HSE06 predicts that the (20-1) surface of Ag2Al2SeS3 in C2 (ending in Ag over S, from the bulk band edges) has an ionization potential of 6.45 eV. HSE06 predicts that the (010) surface plane of open-framework Si (Si24) (terminated by half a layer of Si, with Si and Si beneath, from the bulk band edges) has an ionization potential of 4.80 eV. In experiments on Si (Fd-3m), the ionisation energy is 5.35 eV. r2SCAN gives the (100) surface of KNb3O8 in Cmcm (ending in KNb3O8 over KNb3O8, from the bulk band edges) an ionization potential of 6.84 eV. HSE06 predicts that Ta$_2$O$_5$ (001) in No. 5 (O-terminated, with Ta beneath, from the bulk band edges) has an ionization potential of 10.46 eV. r2SCAN+rVV10 predicts that CaSb$_2$O$_4$ (401) in No. 12 (terminated by Sb (out of CaSb), with O (out of SbO$_2$), O, SbO (out of SbO$_2$), Ca (out of CaSb) and O beneath, from the bulk band edges) has an ionization potential of 5.08 eV. HSE06 predicts that the (0001) surface of GeSiO4 in P3121 (ending in O over Si, from the bulk band edges) has an ionization potential of 9.93 eV. r2SCAN+U predicts that Ti$_3$O$_5$ (20-1) in No. 12 (O-terminated, with Ti$_2$O$_2$ beneath, from the bulk band edges) has an ionization potential of 3.76 eV. r2SCAN predicts that monoclinic perovskite BiScO$_3$ (20-1) (terminated by half a layer of Sc, with Bi beneath, from the bulk band edges) has an ionization potential of 5.02 eV. HSE06 predicts that Sr$_3$In(BO$_3$)$_3$ (11-20) in No. 148 (SrO-terminated, with Sr beneath, from the bulk band edges) has an ionization potential of 5.18 eV. HSE06 gives MgBeO$_2$ (110) in No. 33 (BeO-terminated, with BeO beneath, from the bulk band edges) an ionization potential of 8.53 eV. HSE06 predicts that SrAl$_2$O$_4$ (100) in No. 5 (Al$_2$O$_2$-terminated, with O beneath, from the bulk band edges) has an ionization potential of 8.06 eV. r2SCAN predicts that xenotime TmPO$_4$ (101) (Tm-terminated, with 2 O beneath, from the bulk band edges) (remark: 4f levels left out) has an ionization potential of 5.71 eV. r2SCAN gives the (10-10) surface of hexagonal Y2O2S in P-3m1 (ending in half a plane of S over YO, from the bulk band edges) an ionization potential of 6.24 eV. HSE06 predicts that triclinic NbS$_3$ (001) (terminated by 2 S, with 2 S and Nb beneath, from the bulk band edges) has an ionization potential of 5.33 eV. r2SCAN gives the (110) surface of Ca2Nb2O7 in Cmc21 (ending in CaO over O, from the bulk band edges) an ionization potential of 6.33 eV. r2SCAN+rVV10 gives AgCuAl$_2$Te$_4$ (102) in No. 82 (AgCuAl$_2$Te$_3$-terminated, with Te beneath, from the bulk band edges) an ionization potential of 5.17 eV. HSE06 predicts that BeSiSb$_2$ (110) in No. 122 (Sb-terminated, with BeSi beneath, from the bulk band edges) has an ionization potential of 4.98 eV. HSE06 gives Ag$_2$B$_2$SeS$_3$ (30-1) in No. 5 (S-terminated, with Ag$_2$B$_2$SeS beneath, from the bulk band edges) an ionization potential of 6.04 eV. r2SCAN gives BaSnO$_2$ (100) in No. 14 (O-terminated, with Sn and O beneath, from the bulk band edges) an ionization potential of 5.32 eV. HSE06 predicts that beta-FeSi$_2$ (001) (terminated by 2 Si, with 2 Fe beneath, from the bulk band edges) has an ionization potential of 5.01 eV. In experiments on FeSi2 (β, Cmce), the ionisation energy is 4.71 eV (n-type epitaxial film, photoelectron threshold). HSE06 predicts that NiWO$_4$ (010) in No. 13 (terminated by 2 O, with Ni beneath, from the bulk band edges) has an ionization potential of 7.58 eV. r2SCAN+U gives Ni$_2$GaSbO$_6$ (11-20) in No. 146 (O-terminated, with O, O and Ni$_2$GaSb beneath, from the bulk band edges) an ionization potential of 7.75 eV. r2SCAN gives beta-RuP$_4$ (111) (P-terminated, with P and Ru beneath, from the bulk band edges) an ionization potential of 5.36 eV. HSE06 gives Zn$_2$Ge$_3$O$_8$ (100) in No. 12 (Zn-terminated, with 4 O beneath, from the bulk band edges) an ionization potential of 7.41 eV. r2SCAN predicts that Ta$_4$Rh$_5$Sb$_5$ (312) in No. 82 (terminated by Ta$_2$RhSb$_3$ (out of Ta$_4$Rh$_3$Sb$_4$), with Rh (out of RhSb) and Rh beneath, from the bulk band edges) has an ionization potential of 4.96 eV. r2SCAN predicts that KSi$_2$P$_3$ (11-1) in No. 15 (Si-terminated, with 2 P and 2 P beneath, from the bulk band edges) has an ionization potential of 5.05 eV. r2SCAN gives dolomite-type CaSn(BO$_3$)$_2$ (0001) (terminated by half a layer of Ca, with BO$_3$ beneath, from the bulk band edges) an ionization potential of 5.03 eV. HSE06 predicts that the (101) surface of Ti2Fe2RhIrAl2 in P-4m2 (ending in 2 Fe over 2 Al, from the bulk band edges) has an ionization potential of 4.11 eV. HSE06 gives the (1-11) surface of MgFeSn2O6 in P1 (ending in O over 2 O, from the bulk band edges) an ionization potential of 6.17 eV. r2SCAN predicts that Cd$_2$BeO$_3$ (110) in No. 36 (CdBeO-terminated, with O beneath, from the bulk band edges) has an ionization potential of 5.82 eV. r2SCAN gives ST12 Ge (100) (Ge-terminated, with Ge, Ge and Ge beneath, from the bulk band edges) an ionization potential of 4.91 eV. Measurements on Ge (Fd-3m) find an ionisation energy of 4.8 eV (vacuum-cleaved surface). HSE06 predicts that Ag$_5$BiO$_4$ (001) in No. 14 (Ag-terminated, with O beneath, from the bulk band edges) has an ionization potential of 5.53 eV.